Simulation summary

BaSiH₆ (space group Fm3̄m) by r2SCAN => calculated smallest direct gap 3.584 eV